Simulation summary

## BaSrAg$_{4}$Pd$_{2}$ (space group C2/m), m/n superlattice, m = 2, n = 2
PET-OMAD-S (machine-learned potential) results
formation energy: -0.25 eV/atom

## AlB$_{2}$ (aluminum diboride) (space group P6/mmm)
AM05 results
density of states within about 0.4 eV of the Fermi level: 0.124 states/eV per atom

## MgMnSe$_{2}$ (space group P4/mmm), m/n superlattice, m = 1, n = 1
DFT (PBEsol) results
remark: not the ground state
formation energy: -0.74 eV/atom

## Ba$_{2}$ZnHgO$_{4}$ (space group P2$_{1}$/m), m/n superlattice, m = 2, n = 2
DFT (PBEsol) results
onset of strong absorption (10 per μm): 3.231 eV
reflectance at 589 nm: 12.68 %
refractive index at 589 nm: 2.106
extinction coefficient at 589 nm: 0.000
refractive index at 193 nm: 1.726
extinction coefficient at 193 nm: 1.226